[scattering in proportion to the density of states in r²SCAN with spin-orbit coupling] rhombohedral K₃Au₃Sb₂ (R3̄m, no. 166), temperature: 600, doping: 19: Seebeck coefficient at 600 K and an electron concentration of 10¹⁹ cm⁻³ (scattering rate proportional to the DOS) = -220 μV K⁻¹, thermopower at 600 K for 10¹⁹ cm⁻³ hole doping with a scattering rate proportional to the density of states = 237 μV K⁻¹